Computed values

Calculations on CsAu3AsCl (space group P3m1) with DFT (PBE) (remark: doubtful) yield an average high-frequency dielectric constant of 9.953.
With DFT (PBE), we obtain for HfGeO₄ (space group Cmmm) (using the TiGeO₄ cell parameters) an average high-frequency dielectric constant of 4.468, a long-wavelength refractive index n_∞ averaged over polarisation directions of 2.114 and a lowest q = 0 optical phonon frequency ν_opt (minus sign if imaginary) of -49.95 1/cm.
Calculations on LiOH (space group P4/nmm) ([100] axis strained uniaxially by -0.75%) with DFT-LDA yield an average high-frequency dielectric constant of 2.427 and a long-wavelength refractive index n_∞ averaged over polarisation directions of 1.558. In the lab, unstrained LiOH (P4/nmm) shows a refractive index of 1.464.
With PBE+D3(BJ), we obtain for InGaAl₂N₄ (space group P4̄2m) an average high-frequency dielectric constant of 5.615 and a long-wavelength refractive index n_∞ averaged over polarisation directions of 2.370.
With DFT (PBE), we obtain for RbCaClI₂ (space group P4/mmm) (pressure: 4 GPa) an average high-frequency dielectric constant of 3.408, a long-wavelength refractive index n_∞ averaged over polarisation directions of 1.846 and a refractive index difference n_e − n_o of -0.082.
Calculations on In2AlGaP3As (space group Pmm2) with DFT (PBE) (remark: doubtful) yield an average high-frequency dielectric constant of 10.98 and a long-wavelength refractive index n_∞ averaged over polarisation directions of 3.313.
With DFT (PBEsol), we obtain for InBN₂ (space group P3m1) (remark: doubtful) an average high-frequency dielectric constant of 8.082.
With DFT (PBE), we obtain for Ga₃PAs₂ (space group I4̄m2) (using the Al₃PAs₂ cell parameters) (remark: doubtful) an average high-frequency dielectric constant of 13.03 and a long-wavelength refractive index n_∞ averaged over polarisation directions of 3.610.
Calculations on TiSiC₂ (space group P3m1) ([0001] axis strained uniaxially by +1%) with DFT (PBEsol) (remark: doubtful) yield an average high-frequency dielectric constant of 14.23.
Calculations on Ga4P3As (space group Amm2) with DFT (PBE) (remark: doubtful) yield an average high-frequency dielectric constant of 11.39 and a long-wavelength refractive index n_∞ averaged over polarisation directions of 3.376.
Calculations on ordered Mg₀.₅Cd₀.₅Te (space group R3m) with DFT (PBE) (remark: doubtful) yield an average high-frequency dielectric constant of 6.936 and a long-wavelength refractive index n_∞ averaged over polarisation directions of 2.634.
Calculations on zinc-blende GaN (space group F4̄3m) with DFT-LDA yield an average high-frequency dielectric constant of 5.731, a long-wavelength refractive index n_∞ averaged over polarisation directions of 2.394 and a refractive index difference n_e − n_o of 0.000. In the lab, it shows an electronic permittivity of 5.35 (zinc blende, single crystal, 300 K) and a refractive index of 2.3 (sphalerite, 298 K, average between LO phonon and gap (n infinity)).